Simulation summary

HISS gives an O vacancy with added F near the SiO2/Si(001) interface (model 3) (d_int = 0.3 Å (in Si, from interface #1)) (remark: one site in one model; not checked against measurements) a passivation energy E_pass vs. molecular F2 (E_F = E_v + E_g/2 of Si, exothermic if negative) of -4.22 eV and an energy of passivation by HF with elimination of 1/2 H2 (E_F midway between the Si VBM and CBM, negative if exothermic) of -1.18 eV.
HISS predicts that an O vacancy with added 2 F near the interface of La-doped HfO2/SiO2 on Si(001) (first SiO2/HfO2 interface (no. 2), 0.2 Å into the amorphous HfO2) (remark: one site in one model; includes a wider rearrangement of the stack; a lower structure may be missing; not checked against measurements) has a passivation energy E_pass vs. molecular F2 (E_F = E_v + E_g/2 of Si, exothermic if negative) of -8.41 eV and a passivation reaction energy (negative if exothermic) from 2 HF, releasing H2 (Fermi level at mid-gap of Si) of -2.33 eV.
r²SCAN gives an O vacancy with added F near the interface of SiO2 on relaxed Si0.25Ge0.75(001) (d_int = 0.0 Å (in a-SiO2, from interface #1)) (remark: one site in one model; its depth differs with its charge; not checked against measurements) a passivation energy ΔE_pass w.r.t. molecular F2 at E_F − E_VBM = E_g/2 in Si0.25Ge0.75 (< 0 if exothermic) of -3.14 eV and a passivation energy E_pass (HF in, 1/2 H2 out, negative = exothermic) at midgap Fermi level of Si0.25Ge0.75 of -0.32 eV.
r²SCAN gives an O vacancy with added F near the interface of SiO2 on the polar faces of 4H-SiC (3.1 Å into the amorphous SiO2 from interface 1, the Si face, (0001), of 4H-SiC against SiO2) (remark: one site in one model; not checked against measurements) a ΔE_r for passivation at E_F = (E_c + E_v)/2 of 4H-SiC (atoms exchanged with F2 molecules, negative = exothermic) of -4.55 eV and a HF-based passivation reaction energy with 1/2 H2 by-product (negative if exothermic), Fermi energy at mid-gap of 4H-SiC of -1.73 eV.